Computed values

OH-terminated amorphous InGaZnO4 (6.9 OH nm⁻²), surface Ga atom (bonded to 4 O, and to O of the adsorbate; 2.3 Å below the adsorbate-free surface's top heavy atom) beside the adsorbed product of the step O-GaEt2* + H2O → O-GaEt(OH)* + C2H6 (earlier: GaEt3 binds at O-H and loses Et as C2H6), θ = 0.86 nm⁻²
functional: r2SCAN+rVV10
remark: one small patch, and a learned potential made the glass; the surface is metastable, as it has a lower form; the product may have lower forms
shortest bond length Ga-O: 1.89 Å
longest bond length Ga-O: 2.02 Å
bond length Ga-O (to the adsorbate): 2.02 Å